orthorhombic Mg2Pd5Te (Pbam) | r2SCAN | Re(ε) at 633 nm: -5.5 | imaginary permittivity ε″ at 633 nm: 21
orthorhombic Y2IrPtSi4 (Amm2) | r2SCAN | Re(ε) at 633 nm: -0.87 | imaginary permittivity ε″ at 633 nm: 13
Pd8GaGe2 (C2/m) | r2SCAN | Re(ε) at 633 nm: -3.4 | imaginary permittivity ε″ at 633 nm: 19
tetragonal BaMg6Ag2 (P4/mmm) | r2SCAN | Re(ε) at 633 nm: -17 | imaginary permittivity ε″ at 633 nm: 13
orthorhombic Zr3Rh4Si4 (Immm) | r2SCAN | Re(ε) at 633 nm: 5.4 | imaginary permittivity ε″ at 633 nm: 22
orthorhombic BaIrBi3 (Pmn2_1) | r²SCAN+rVV10 | Re(ε) at 633 nm: 4.5 | imaginary permittivity ε″ at 633 nm: 19
CrNi6Ir (I4/mmm) | r2SCAN | Re(ε) at 633 nm: -13 | imaginary permittivity ε″ at 633 nm: 30
rhombohedral Y8P4Se3S (R-3m) | r2SCAN | Re(ε) at 633 nm: 1.7 | imaginary permittivity ε″ at 633 nm: 1.5